DFT results

ωB97M-V/SMD//B3LYP-D4 predicts that Si-N hydrolysis of Si(OSiH₃)(NH₂)₂-NHSiH₃ (SiON cluster model) by H2O(l) (extra explicit H2O: 3, medium: pure water, mechanism: associative) (remark: this method missed its lab check; the change with temperature is unreliable; ωB97M-V's Si-N barriers are far below those from measured etch rates) has a ΔG‡ at 80 °C (maximum rise in G from the reactants or any prior minimum) of 93.4 kJ/mol, a log₁₀(k_TST/s⁻¹) per bond (pure H₂O, 80 °C) of -0.9, a ΔG‡ at 160 °C (maximum rise in G from the reactants or any prior minimum) of 107.8 kJ/mol and a log₁₀(k_TST/s⁻¹) per bond (pure H₂O, 160 °C) of 0.0.